DFT results

compound & symmetry & case & theory & remark & result \\
\hline
Al(SiH3)⁺ formation from gas-phase AlH(SiH3) (e⁻ + AlH(SiH3) → Al(SiH3)⁺ + H + 2e⁻) & - & - & CCSD(T)//ωB97X-D3(BJ) & not checked against measurements & thermodynamic energy threshold E_thr at 0 K 9.59 eV \\
the aqueous cleavage of the Ge-Si bond of GeH(OH)2-SiH3 (a cluster model of SiGe) by HF2⁻ & - & 3 further explicit waters, etchant at 1 mol/L, direct path with no adduct & PBE0-D3(BJ)/SMD//B3LYP-D4 & this method missed its lab check; ωB97M-V's barriers for Ge and SiGe are far above those from measured etch rates & largest free energy barrier at 25 °C measured from the reactants or any preceding minimum 141.6 kJ mol⁻¹; base-10 logarithm of the per-bond Eyring rate in s⁻¹ at 25 °C and an etchant concentration of 1 mol L⁻¹ -12.0 \\
unsupported 4-cation-layer HfO2 (001) slab cleaved from the tetragonal P42/nmc phase & - & indexed with a = 3.6 Å, b = 3.6 Å, c = 5.2 Å, no adsorbates & PBEsol on r²SCAN+rVV10 geometries & not checked against measurements; it may have no barrier to the lower form; only metastable & surface energy (mean of both faces) 1.43 J/m^2; total energy relative to the bulk m-phase (P21/c) 701.4 meV per cation; abs(E_vac(top face) − E_vac(bottom face)) 0.00 eV \\
β-phase Si3N4(0001) with surface group densities of 6.0 nm⁻² (NH2) and 6.0 nm⁻² (NH) & - & reaction N-BCl2* + NH3 → N-BCl(NH2)* + HCl (co-reactant's ligand exchange; following N-H* + BCl3 → N-BCl2* + HCl; the grafted B is bonded to one NH of the surface), surface cell area 1.50 nm² & transition-state theory on HSE06-D3(BJ)//r²SCAN+rVV10 & r2SCAN+rVV10 missed its lab check on barriers; the products lie above the transition state & log10 r (r in s⁻¹ per free site), from the gas phase at 1 Torr and 300 °C 4.8; log10 r (r in s⁻¹ per free site), from the gas phase at 1 Torr and 400 °C 4.2; lg(k/s⁻¹), adsorbed state → TS, at 100 °C 8.1; lg(k/s⁻¹), adsorbed state → TS, at 200 °C 9.2; lg(k/s⁻¹), adsorbed state → TS, at 300 °C 9.8; lg(k/s⁻¹), adsorbed state → TS, at 400 °C 10.3 \\
a-InGaZnO (In:Ga:Zn = 2:1:2) & - & O atom (bonded to 3 Zn at 1.90 to 1.92 Å), no defects, quench #2 & r²SCAN & such values missed their lab check; a learned potential made the glass & ¹⁷O quadrupolar coupling constant C_Q 3.20 MHz; η (EFG) 0.38 \\
the reaction Ti(CH3)2(Cp)* → Ti(CH3)2* + (Cp)* on Si-terminated C49-TiSi2(021) (axes a < c < b) & - & - & RPBE//rev-vdW-DF2 & this method puts whole depositions too far uphill; a bond is so stretched that an adsorbate may be little more than its pieces & ΔE of reaction with adsorbates at infinite separation 0.53 eV \\
C2H2 adsorbed on the (010) surface of ScSi with mixed Sc/Si termination (lattice parameters c < a < b) & - & - & RPBE//rev-vdW-DF2 & the same calculation in rev-vdW-DF2 missed its lab check; the program warned about an electronic state & adsorption energy (negative values indicate binding) -1.40 eV; formation energy with CH4(g) and H2(g) as reference states 3.14 eV \\
Sr4Ti3O10:La,Al (RP structure, 1 La_Sr and 1 Al_Ti per 2 f.u.) & - & lowest arrangement found, stress-free, space group C2, the ideal Ruddlesden-Popper cell's axes a ≤ b, single domain at 0 K and fixed strain & LDA & the same calculation in r2SCAN+rVV10 missed its lab check; functionals disagree over twofold along one direction; the soft mode is very sensitive to the pseudopotentials & lowest principal static dielectric constant 26.8; principal static dielectric constant ε_2 (ε_1 ≤ ε_2 ≤ ε_3) 81.2; static relative permittivity ε_r (maximum principal value) 132 \\
rhodium & Fm-3m & substrate-free layer, 1.1 nm thick, parallel to the (111) plane, 5 layers of atoms, upper face decorated with ordered nitrogen adatoms at an areal density of 8 nm⁻² & r²SCAN & not checked against measurements; magnetic here, unlike the bulk, perhaps spuriously; the adsorbed layer is unstable against desorbing as molecules & energy of adsorption per nitrogen atom from 1/2 N2, negative when bound, neglecting zero-point vibrations 0.03 eV \\
reaction Si(CH3)2(OCH(CH2N(CH3)2)(CH3))* → Si(CH3)(OCH(CH2N(CH3)2)(CH3))* + CH3* on Cu(111) & - & - & harmonic transition-state theory on optB88-vdW//rev-vdW-DF2 & the same calculation in rev-vdW-DF2 missed its lab check on barriers & log₁₀ of the forward rate constant k_f (s⁻¹) at 200 °C 1.8; log₁₀ of the forward rate constant k_f (s⁻¹) at 300 °C 3.9; log₁₀ of the forward rate constant k_f (s⁻¹) at 400 °C 5.3; lg(k_rev/s⁻¹) at 300 °C, site-normalised, unit coverages 9.9 \\
clean Ru(0001) surface & - & band of the Ru-C stretch of CH bonded to two C and Ru (mixed with the skeletal bend at CH bonded to two C and Ru; the higher in wavenumber of 2 such; one mode per cell) at the reacting site after the step aniline → NHPh* + H* (aniline dissociates at a bond to H), 1.0 nm² supercell & r²SCAN+rVV10 & the product may have lower forms & avg. bond length (stretching bonds) 2.159 Å; Cartesian IFC between the bonded atoms in the bond direction 7.0 eV/Å²; portion of the band attributable to the stated motion 53 % \\
the aqueous cleavage of the Hf-N bond of Hf(OH)3-NHHf(OH)3 (a cluster model of the oxidised surface of a nitride of Hf) by HF2⁻ & - & 3 further explicit waters, etchant at 1 mol/L, a path on which the metal first binds the new group & LC-ωPBE-D3(BJ)/SMD//B3LYP-D4 & this method missed its lab check; the metal has fewer neighbors than in many solids, so may react far more easily than its film; the metal may hold too few waters; ωB97M-V's barriers on metals are below measured ones; forms with a further bridge, which can be much lower, were left out & Gibbs free energy barrier at 25 °C (largest rise from the reactants or any preceding minimum, including off-path minima) 97.9 kJ mol⁻¹; base-10 logarithm of the per-bond Eyring rate in s⁻¹ at 25 °C and an etchant concentration of 1 mol L⁻¹ -4.4 \\
gas-phase dissociative electron attachment e⁻ + InEtCl2 → InEtCl⁻ + Cl & - & - & PBE0-D3(BJ)//ωB97X-D3(BJ) & not checked against measurements & thermodynamic energy threshold E_thr at 0 K 1.91 eV \\
dissociation of adsorbed TiI into adsorbed Ti and I on the Al-terminated γ-TiAl(110) surface & - & - & r²SCAN+rVV10//rev-vdW-DF2 & this method puts whole depositions too far uphill; the energy of spin polarization is rev-vdW-DF2's; the slab's lower magnetic state isn't used & ΔE of reaction with adsorbates at infinite separation 0.94 eV \\
initially clean rutile TiO2(110) with 5.2 O atoms per nm² each replaced by 2 Cl atoms & - & surface unit cell of 1.15 nm² & rev-vdW-DF2//r²SCAN+rVV10 & a rebuilt layer, which a real surface needn't reach; sensitive to the slab's thickness & shift of the vacuum level from the unmodified surface, relative to the potential deep in the slab 0.99 eV \\
wurtzite aluminum nitride & - & Si–vacancy defect pair (SiAl–VAl), global-minimum configuration found for each charge state & DD-r²SCAN & not checked against measurements & V_rel (q = 0) 0.6 Å3; slope of the defect formation energy versus biaxial strain in the (001) plane (tensile positive) for charge state 0 -14 meV/%; lowest slope of formation energy vs. tensile strain among defect orientations, uniaxial stress along [100], charge 0 -30 meV/%; strain sensitivity of the defect formation energy under [100] uniaxial tensile stress, signed maximum over orientations (q = 0) 13 meV/% \\